Within GGA-PBEsol, TaTi3Sb2P2 (space group P3m1) is found to have a bulk modulus of 134 GPa.